Calculated properties

When cubic NiAl (space group #221) ((110)[001] shear at a constant hydrostatic pressure of 4 GPa, other stress components relaxed, stress and strain relative to the hydrostatic state) is calculated with r²SCAN, the enthalpy of deformation (1.4% strain in shear) is 1.0 meV atom⁻¹, the enthalpy of deformation (3.5% strain in shear) is 6.2 meV atom⁻¹, the enthalpy of deformation (7% strain in shear) is 24.6 meV atom⁻¹, the enthalpy of deformation (10.5% strain in shear) is 54.2 meV atom⁻¹, the enthalpy of deformation (14% strain in shear) is 92.9 meV atom⁻¹ and the enthalpy of deformation (17.5% strain in shear) is 138.7 meV atom⁻¹. When the reaction Si-C + CH3OH → Si-OCH3 + H-C of one molecule with one Si-C bond in amorphous hydrogenated silicon carbide (a-SiC:H) containing 42 at.% hydrogen (Si₄₀C₄₄H₆₀ model) (local environment of one typical 1.86 Å bond: 1 H and 3 C around the attacked Si, 4 Si around the leaving C, whose remaining bonds make 95°, 104° and 109° with that bond) is calculated with transition-state theory on r2SCAN+rVV10 (remark: not checked against measurements; the glass is a bond-switching model; no tunnelling or back reaction), the log10 prefactor (s⁻¹, incl. ZPE term, 25 °C) is 14.5, the log10(k/s⁻¹) at 400 °C, with the molecule already next to the bond is -4.0, the reaction rate per bond at 400 °C in equilibrium with a gas reservoir at 1 bar (log10 of the value in s⁻¹) is -17.4, the log10 prefactor (s⁻¹, incl. ZPE term, 400 °C) is 13.5, the log10(k/s⁻¹) at 900 °C, with the molecule already next to the bond is 3.2 and the reaction rate per bond at 900 °C in equilibrium with a gas reservoir at 1 bar (log10 of the value in s⁻¹) is -8.4. When Cu incorporated on the Ti sublattice in anatase TiO₂ (spin magnetic moments of 2 and 1 μB in charge states -1 and -2, respectively) is calculated with DD-r2SCAN, the (1-/2-) level relative to the valence band maximum is 1.97 eV and the (1-/2-) level's depth below the conduction band minimum is 2.00 eV. When the gas-phase ion-pair formation e⁻ + La(NH2)(NEtMe)2 → La(NH2)(NEtMe)⁺ + NEtMe⁻ + e⁻ is calculated with ωB97M-V//ωB97X-D3(BJ) (remark: not checked against measurements), the thermodynamic threshold energy at 0 K is 7.51 eV. We ran rev-vdW-DF2 on SiH₂I* on (CH₃)₃CN-precovered Si-terminated t-MoSi₂(112) (2.4 (CH₃)₃CN per nm²) (in-plane cell area 1.65 nm²) and found that its shortest bond between an Si atom of the adsorbate and an Si atom of the surface is 2.38 Å, its intramolecular Si–H bond length of the adsorbed species is 1.50 Å and its intramolecular Si–I bond length of the adsorbed species is 2.52 Å. We ran LDA on the polar Pca2₁ phase of Hf₀.₅Zr₀.₅O₂ doped with C on 1.56% of anion sites and compensated by vacancies on 1.56% of O sites (no applied stress, random alloy modelled by one Hf₁₆Zr₁₆CO₆₂ SQS, single-domain, axis convention: 1 the longest axis, 3 parallel to P on the fluorite-referenced branch) (remark: not checked against measurements) and found that its piezoelectric charge constant d33 is -2.0 pm/V, its piezoelectric charge constant d31 is -0.7 pm/V, its piezoelectric charge constant d32 is -2.0 pm/V, its piezoelectric charge constant d15 is -0.8 pm/V, its piezoelectric charge constant d24 is 11.1 pm/V and its effective piezoelectric coefficient d33,f of a clamped film along c is -2.95 pm/V. When the gas-phase reaction of the precursor Rh(C₂H₄)₂(acac) with the co-reactant Si₂H₆, giving Rh(C₂H₄)₂(SiH₃)₂(acac) by oxidative addition (acac: acetylacetonate) is calculated with transition-state theory with Eckart tunneling on ωB97M-V//ωB97X-D3(BJ) (remark: this method missed its lab check on rates; may be far slower at low pressure), the log10 of the per-collision reaction probability at 100 °C in the high-pressure limit is -13.2, the log10 of the per-collision reaction probability at 200 °C in the high-pressure limit is -11.6, the log10 of the per-collision reaction probability at 300 °C in the high-pressure limit is -10.5 and the log10 of the per-collision reaction probability at 400 °C in the high-pressure limit is -9.8. We ran PBEsol on the band of the in-plane vibration of H bonded to three Ru (2 modes per cell) at the reacting site after the step Et* → CH2=CH2* + H* (earlier: Et is adsorbed alone) on clean Ru(0001) (in-plane cell area of 1.0 nm²) (remark: such values missed their lab check in r2SCAN+rVV10; the product may have lower forms) and found that its harmonic freq. (intensity-weighted avg.) is 872 cm^-1. We ran r2SCAN with semicore states on a Zn atom (bonded to 4 O at 1.94 to 2.04 Å) (the higher in coupling of 2 such) in non-crystalline Ga-Zn oxide of metal composition Ga:Zn = 1:5 (sample 6, generated by quenching, no defect introduced) (remark: such values missed their lab check; a learned potential made the glass) and found that its ⁶⁷Zn quadrupole coupling constant (C_Q) is 17.1 MHz. We ran HSE06 on the complex formed by Mg incorporated on the Si sublattice and S incorporated on the C sublattice in 4H-SiC (space group #186) (4H polytype, charge +1, spin 1/2, on the quasi-cubic site of C and the quasi-cubic site of Si, about C1 symmetry, nucleus: C with 3 Si at 1.81 to 1.84 Å and 1 Mg at 2.03 Å, 3.54 Å from the atom with the most spin) and found that its smallest-magnitude principal value of the ¹³C hyperfine tensor is -1.50 MHz, its A(¹³C) principal value (second largest in magnitude) is -1.58 MHz, its largest-magnitude principal value of the ¹³C hyperfine tensor is 38.3 MHz and its core-polarization correction to the ¹³C Fermi-contact hyperfine coupling is -15.2 MHz. We ran r2SCAN+rVV10 on a surface Zr atom (bonded to 6 O, and to C of the adsorbate; 0.9 Å below the adsorbate-free surface's top heavy atom) beside intact adsorbed ZnEt2 on bare monoclinic-phase ZrO₂ (1̄11) substrate (surface concentration Γ = 0.75 nm⁻²) and found that its length of the shortest zirconium–oxygen bond is 2.03 Å, its maximum Zr–O bond length is 2.36 Å and its d(Zr–C_ads) is 2.82 Å. When an In atom (bonded to 5 O; 3.03 Å from the defect) at an O vacancy holding two H (charge 0; as two H on metals; the missing O was bonded to 3 In and 1 Ga; nearest metals Ga at 1.8 Å, In at 2.3 Å, In at 2.4 Å, In at 2.5 Å and In at 3.6 Å) in amorphous indium gallium zinc oxide with an atomic ratio of In:Ga:Zn = 10:1:1 is calculated with r²SCAN (remark: such values missed their lab check, which had only other elements; a learned potential made the glass; includes a lasting rearrangement of the glass), the ¹¹⁵In quadrupole coupling C_Q (eQV_zz/h) is 200 MHz and the quadrupole asymmetry parameter η is 0.85. When the ligand transfer O* + POCl3 → O-POCl2* + Cl*, which hands Cl to a top Si atom (originally bonded to 4 O) on a-SiO₂ with free OH at 1.4 per nm² (surface area of 1.45 nm² per cell) is calculated with HSE06-D3(BJ)//r2SCAN+rVV10 (remark: not checked against measurements; one patch of a glass that a learned potential made; the site is in a strained three-membered ring; the surface is metastable, as it has a lower form), the E_ads of the reactant prior to reaction (more negative = stronger binding) is -0.97 eV and the E(product) − E(separated reactants) is -2.16 eV. We ran r²SCAN on a Zn atom (bonded to 4 O; 2.81 Å from the defect) at an O vacancy (charge +2; the missing O was bonded to 3 In and 1 Zn; nearest metals In at 2.1 Å, In at 2.4 Å, In at 2.7 Å, Zn at 2.8 Å and Zn at 3.4 Å) in amorphous indium gallium zinc oxide with an atomic ratio of In:Ga:Zn = 2:1:3 (remark: such values missed their lab check; a learned potential made the glass; includes a lasting rearrangement of the glass) and found that its ⁶⁷Zn quadrupole coupling constant (C_Q) is 19.5 MHz and its quadrupole asymmetry parameter η is 0.73. We ran HSE06-D3(BJ)//r2SCAN+rVV10 on the reaction Al* + 3 F* + 2 CH3COOH(g) → Al vacancy + AlF(CH3COO)2(g) + 2 HF(g) at a top Al atom (originally bonded to 3 F and 3 O) on fluorinated α-Al₂O₃(0001) with 10.2 F/nm² (rebuilt surface structure, A_cell = 1.37 nm²) (remark: r2SCAN+rVV10 missed its lab check on which materials etch; the surface has many rebuilt forms, and lower ones may exist) and found that its overall reaction energy per removed atom is 4.12 eV. When N_O with added H near the a-Al₂O₃/a-InGaZnO₄ interface (in the amorphous InGaZnO₄, 6.6 Å away from interface 2) is calculated with HSE06 (remark: one site in one model; the passivant doesn't stay bonded at the defect), the total spin magnetic moment (q = +4) is 2 μB and the largest atomic Hirshfeld spin population, on N, charge state +4 is 1.05 μB. We ran binary-encounter-Bethe (BEB) theory on G0W0 levels//ωB97X-D3(BJ) on gaseous Si(CH2SiMe3)Cl3 (name: trichloro(trimethylsilylmethyl)silane) (remark: this method missed its lab check) and found that its peak value of the total electron ionisation cross-section Q_ion is 28.6 Å². When a C atom (bonded to H, 2 C and Ru; one of 6 alike) of intact adsorbed Ru(EtCp)2 on bare Cu₂O(111) surface (surface concentration Γ = 0.81 nm⁻²) is calculated with PBEsol ΔSCF on r2SCAN+rVV10 geometries (remark: its lab check passed, but had no case like this; another termination may be more stable; the surface is metastable, as it has a lower form), the binding energy E_b of the carbon 1s level with respect to the vacuum level of the surface without adsorbates (calibrated to one measured line) is 290.04 eV. We ran PBEsol on lead at the Σ9 (114)[11̄0] symmetric tilt grain boundary in bcc molybdenum (Γ = 1/0.84 atoms/nm²) (remark: only its sign in r2SCAN was checked against measurements) and found that its solute-induced change in the work of separation per solute atom in the Rice-Wang model, solute staying where cleavage leaves it (negative = embrittling) is -1.74 eV. We ran r2SCAN ΔSCF on r2SCAN+rVV10 geometries on a surface Hf atom (bonded to 6 O; 0.8 Å below the adsorbate-free surface's top heavy atom) beside intact adsorbed AlMe2(OiPr) on bare monoclinic-phase HfO₂ (001) substrate (surface concentration Γ = 0.95 nm⁻²) (remark: its lab check passed, but had no case like this; the surface is metastable, as it has a lower form; its calibration, in a metal, may not carry over; at best metastable, as a reacted form is lower; a bond of the surface opens; less sure for a transition metal in a compound) and found that its binding energy E_b of the hafnium 4f7/2 level with respect to the vacuum level of the surface without adsorbates (calibrated to one measured line) is 22.10 eV. We ran HSE06 on Zn interstitial near the interface of noncrystalline SiO₂ on noncrystalline InGaZnO₄ (model 2) (distance to interface 1 = 0.7 Å, in a-SiO₂, CN(O) = 4 at q = +2, CN(O) = 4 at q = 0) (remark: one site in one model; this method missed its lab check) and found that its Fermi contact coupling of 115In at the atom carrying the most spin, charge state +1 is 10044.4 MHz. When the recoil ejection of N from the surface of β polymorph of Si₃N₄ with 4.5 NH₂ and 4.5 NH per nm² on its (101̄0) facet (N sitting 2.70 Å below the top atom, 3-fold coordinated to substrate Si, kicked straight out along the normal, lateral cell area 1.32 nm², 0 K) is calculated with r²SCAN (remark: not checked against measurements), the energy to remove a neutral N atom to infinity without relaxation is 11.14 eV. When F-43m 3C-SiC with Mn impurities filling 3.12% of the C sites (N_Mn = 1.5×10²¹ cm⁻³) (neutral dopants repeated periodically, r2SCAN lattice constants of the undoped host, site symmetry m (C_s), SOC neglected) is calculated with r²SCAN (remark: not checked against measurements; another form is close in energy, and other methods may prefer it), the doping-induced shift of the lowest sublevel of the split E_c (minority spin, ↓) is -0.738 eV, the minority-spin CB edge spectral weight in the lowest split component is 10 %, the energy of the second-lowest minority-spin CBM-derived level relative to the undoped CBM is -0.385 eV, the spectral weight of the second-lowest-energy component of the split conduction band minimum in the minority-spin channel is 14 %, the change on doping of the energy of the third-lowest level split off the conduction band edge, minority-spin channel is 0.013 eV and the spectral weight of the third-lowest level into which the conduction band edge splits, minority spin is 29 %. We ran TASK on r2SCAN+rVV10 geometries on a zero-bias MIM junction of FE Hf₀.₅Zr₀.₅O₂(001) (Pca2_1) with W(110) on both sides (film 8 cation planes thick, ordered alloying, bcc W at the film's in-plane lattice constant, sharp monodomain, cubic fluorite reference for P, Nb monolayer substituting the top electrode's film-side first plane) (remark: not checked against measurements) and found that its shift in the average of the top and bottom electron barriers on switching the polarization from down to up is -0.31 eV. When dissolved Au in HfC (space group Fm-3m) (rich limits set by the pure elements or spontaneous vacancies, ignoring other compounds) is calculated with PBEsol on r2SCAN geometries (remark: not checked against measurements), the Q_int (equilibrium, Hf-rich, from the most stable site) is 7.86 eV and the Q_int (equilibrium, C-rich, from the most stable site) is 6.64 eV. We ran r²SCAN on an O atom (bonded to 4 In; to 3 In without the defect; 3.19 Å from the defect) at interstitial H (charge -1; as a hydroxyl; nearest metals In at 2.6 Å, In at 2.7 Å, In at 2.7 Å, In at 3.0 Å and In at 3.1 Å) in non-crystalline In-Zn oxide of metal composition In:Zn = 5:1 (remark: such values missed their lab check; a learned potential made the glass; it may ionize in a larger cell; metals trap two of the electrons, and in HSE06 such forms are almost never as stable as charge +1; includes a lasting rearrangement of the glass) and found that its NQCC C_Q for ¹⁷O is -1.53 MHz and its quadrupole asymmetry parameter η is 0.84. We ran rev-vdW-DF2 on the reaction Mo((CH3)3CNH2)((CH3)3CN)(NH)* → Mo((CH3)3CN)(NH)* + (CH3)3CNH2* on Mo/N-terminated β-Mo2N(001) (remark: this method puts whole depositions too far uphill; the program warned about an electronic state) and found that its ΔE of reaction with adsorbates at infinite separation is -0.55 eV. When an O atom (bonded to 3 Ga; 3.24 Å from the defect) at an O vacancy (charge 0; the missing O was bonded to 3 Ga; nearest metals Ga at 1.5 Å, Ga at 1.6 Å, Ga at 2.1 Å, Ga at 3.6 Å and Ga at 3.7 Å) in non-crystalline Ga-Zn oxide of metal composition Ga:Zn = 5:1 is calculated with HSE06 on r2SCAN geometries (remark: such values missed their lab check; a learned potential made the glass), the NQCC C_Q for ¹⁷O is 5.69 MHz. When one adsorbed Fe atom on an W(100) substrate is calculated with transition-state theory on PBEsol with r2SCAN+rVV10's prefactor (remark: the same calculation in r2SCAN+rVV10 missed its lab check on barriers), the per-path rate constant for hopping in the direction with the second-lowest barrier at 25 °C is 3.1e-12 s⁻¹, the per-path rate constant for hopping in the direction with the second-lowest barrier at 100 °C is 2.2e-07 s⁻¹, the per-path rate constant for hopping in the direction with the second-lowest barrier at 250 °C is 0.075 s⁻¹ and the per-path rate constant for hopping in the direction with the second-lowest barrier at 400 °C is 87 s⁻¹. We ran ωB97M-V//ωB97X-D3(BJ) on the gas-phase ion-pair formation e⁻ + SiH(NMe2) → SiH⁻ + NMe2⁺ (rearranged) + e⁻ (remark: not checked against measurements) and found that its thermodynamic threshold energy at 0 K is 8.73 eV. We ran BEEF-vdW on rev-vdW-DF2 geometries on an ordered monolayer of the carboxylic acid C5H10O2 (R-COOH → RCOO* + ½ H2, R = butyl) on bare TiC(100) (remark: not checked against measurements; a small difference, which magnifies errors) and found that its incremental reaction energy per added molecule (3.57 → 4.29 nm⁻², negative if exothermic) is -0.7 eV and its incremental reaction energy per added molecule (4.29 → 5.36 nm⁻², negative if exothermic) is -0.5 eV. We ran r²SCAN on vacancy-compensated Lu-doped Pca2₁ ZrO₂, Lu on 6.25% of cation sites and vacancies on 1.56% of O sites (lattice-matched to the polar phase's (001) plane under 0% biaxial strain, own minimum-energy orientation, cation disorder from a single Zr₃₀Lu₂O₆₃ SQS) (remark: not checked against measurements) and found that its ΔE vs. polar Pca21 film is 0.0 meV per formula unit.